Calculations on iridium(III) sulfide (space group Pbcn) with r2SCAN meta-GGA yield a rms displacement along one axis at 0 K (Ir) of 0.025 Å and a rms displacement along one axis at 0 K (S) of 0.040 Å.
Calculations on CoHfF6 (space group R-3) with r2SCAN+U yield a rms displacement along one axis at 0 K (Co) of 0.042 Å, a rms displacement along one axis at 0 K (Hf) of 0.032 Å and a rms displacement along one axis at 0 K (F) of 0.069 Å.
With r2SCAN meta-GGA, we obtain for quartz-type boron arsenate (space group P3_121) a rms displacement along one axis at 0 K (B) of 0.051 Å, a rms displacement along one axis at 0 K (As) of 0.033 Å and a rms displacement along one axis at 0 K (O) of 0.056 Å.
With r2SCAN meta-GGA, we obtain for SrScSi4N7 (space group P63mc) a rms displacement along one axis at 0 K (Sr) of 0.041 Å, a rms displacement along one axis at 0 K (Sc) of 0.039 Å, a rms displacement along one axis at 0 K (Si) of 0.039 Å and a rms displacement along one axis at 0 K (N) of 0.052 Å.
With r2SCAN meta-GGA, we obtain for Sm(SeO3)Cl (space group Pnma) a rms displacement along one axis at 0 K (Sm) of 0.035 Å, a rms displacement along one axis at 0 K (Se) of 0.041 Å, a rms displacement along one axis at 0 K (Cl) of 0.069 Å and a rms displacement along one axis at 0 K (O) of 0.067 Å.
With r2SCAN meta-GGA, we obtain for Mg2RuH4 (space group Cmcm) a rms displacement along one axis at 0 K (Mg) of 0.057 Å, a rms displacement along one axis at 0 K (Ru) of 0.034 Å and a rms displacement along one axis at 0 K (H) of 0.146 Å.
Calculations on Cr4SnSe8 (space group F-43m) with r2SCAN meta-GGA yield a rms displacement along one axis at 0 K (Cr) of 0.044 Å, a rms displacement along one axis at 0 K (Sn) of 0.037 Å and a rms displacement along one axis at 0 K (Se) of 0.042 Å.
Calculations on GeIrTe (space group P2_1/c) with r2SCAN meta-GGA yield a rms displacement along one axis at 0 K (Ge) of 0.036 Å, a rms displacement along one axis at 0 K (Ir) of 0.026 Å and a rms displacement along one axis at 0 K (Te) of 0.031 Å.
Calculations on BaBi2Al4O12 (space group I4/m) with r2SCAN meta-GGA yield a rms displacement along one axis at 0 K (Ba) of 0.041 Å, a rms displacement along one axis at 0 K (Bi) of 0.026 Å, a rms displacement along one axis at 0 K (Al) of 0.043 Å and a rms displacement along one axis at 0 K (O) of 0.052 Å.
Calculations on Ag6BiF12 (space group P-1) with r2SCAN meta-GGA yield a rms displacement along one axis at 0 K (Ag) of 0.047 Å, a rms displacement along one axis at 0 K (Bi) of 0.035 Å and a rms displacement along one axis at 0 K (F) of 0.077 Å.
Calculations on LaCr(PO4)2 (space group P-3) with r2SCAN+U yield a rms displacement along one axis at 0 K (La) of 0.039 Å, a rms displacement along one axis at 0 K (Cr) of 0.036 Å, a rms displacement along one axis at 0 K (P) of 0.039 Å and a rms displacement along one axis at 0 K (O) of 0.058 Å.
Calculations on LaCuTe2 (space group P2/m) with r2SCAN+rVV10 yield a rms displacement along one axis at 0 K (La) of 0.038 Å, a rms displacement along one axis at 0 K (Cu) of 0.053 Å and a rms displacement along one axis at 0 K (Te) of 0.039 Å.